Within r2SCAN, the nickel platinum phosphide NiPtP6 (space group C2/m, no. 12) is found to have a modulus of elasticity in shear of 85 GPa and a Young's modulus E of 208 GPa.
Within PBEsol, Hf2V2C3As (space group P6_3/mmc, no. 194) is found to have a modulus of elasticity in shear of 154 GPa and a Young's modulus E of 377 GPa.
Within r2SCAN+U+rVV10, inverse spinel CuGa2O4 (space group Imma, no. 74) is found to have a modulus of elasticity in shear of 82 GPa and a Young's modulus E of 217 GPa.
the bismuth copper manganese oxide Bi24Cu7MnO48 (space group C2, no. 5) was studied in r2SCAN+U, where its modulus of elasticity in shear equals 25 GPa and its Young's modulus E equals 62 GPa.
the molybdenum rhenium boride MoRe2B (space group Cmcm, no. 63) was studied in r2SCAN, where its modulus of elasticity in shear equals 186 GPa and its Young's modulus E equals 476 GPa.
Within r2SCAN+rVV10, NaH2S3 (space group P1, no. 1) is found to have a modulus of elasticity in shear of 6 GPa and a Young's modulus E of 15 GPa.
Within r2SCAN, CaHgO2 (space group R-3m) is found to have a modulus of elasticity in shear of 17 GPa and a Young's modulus E of 47 GPa.
intermetallic ZrIrZn (space group Cmcm, no. 63) was studied in LDA, where its modulus of elasticity in shear equals 66 GPa and its Young's modulus E equals 177 GPa.
Cu3Zr8N12 (space group R-3m) was studied in r2SCAN, where its modulus of elasticity in shear equals 39 GPa and its Young's modulus E equals 110 GPa.
Within r2SCAN, the hafnium aluminum carbide HfAl8C7 (space group R-3m, no. 166) is found to have a modulus of elasticity in shear of 130 GPa and a Young's modulus E of 314 GPa.
Within r2SCAN+rVV10, the gadolinium iridium antimonide Gd5IrSb4 (space group I4/m, no. 87) is found to have a modulus of elasticity in shear of 39 GPa and a Young's modulus E of 100 GPa.
the sodium hafnium titanium nitride Na4Hf3Ti9N16 (space group Pm, no. 6) was studied in r2SCAN, where its modulus of elasticity in shear equals 117 GPa and its Young's modulus E equals 287 GPa.
Within r2SCAN+rVV10, the mercury beryllium oxide HgBeO2 (space group P-1, no. 2) is found to have a modulus of elasticity in shear of 30 GPa and a Young's modulus E of 79 GPa.
the indium gallium sulfide In2Ga4S9 (space group P-4n2, no. 118) was studied in r2SCAN+rVV10, where its modulus of elasticity in shear equals 20 GPa and its Young's modulus E equals 50 GPa.
intermetallic Hf16Ni31AgAl16 (space group I-43m, no. 217) was studied in r2SCAN, where its modulus of elasticity in shear equals 46 GPa and its Young's modulus E equals 126 GPa.
Within r2SCAN, Cs3Ge8Si15 (space group Pm-3n, no. 223) is found to have a modulus of elasticity in shear of 49 GPa and a Young's modulus E of 118 GPa.
intermetallic YAu3Zn2 (space group Pmmn, no. 59) was studied in r2SCAN, where its modulus of elasticity in shear equals 27 GPa and its Young's modulus E equals 75 GPa.
Within r2SCAN, YZnAsO (space group R-3m, no. 166) is found to have a modulus of elasticity in shear of 54 GPa and a Young's modulus E of 138 GPa.
intermetallic TiNi4Cd (space group F-43m, no. 216) was studied in r2SCAN, where its modulus of elasticity in shear equals 83 GPa and its Young's modulus E equals 217 GPa.
Within r2SCAN+rVV10, Be4N2S (space group Fd-3m, no. 227) is found to have a modulus of elasticity in shear of 148 GPa and a Young's modulus E of 348 GPa.
Within r2SCAN, Al3BC (space group P6_3cm, no. 185) is found to have a modulus of elasticity in shear of 140 GPa and a Young's modulus E of 321 GPa.
Within r2SCAN, the lanthanum indium oxide La2InO2 (space group I4/mmm, no. 139) is found to have a modulus of elasticity in shear of 31 GPa and a Young's modulus E of 79 GPa.
Zn2Sn3Ta2O13 (space group P-1) was studied in r2SCAN, where its modulus of elasticity in shear equals 77 GPa and its Young's modulus E equals 204 GPa.
Within r2SCAN+rVV10, Rb2CuVTe2Se2 (space group C2/c) is found to have a modulus of elasticity in shear of 7 GPa and a Young's modulus E of 18 GPa.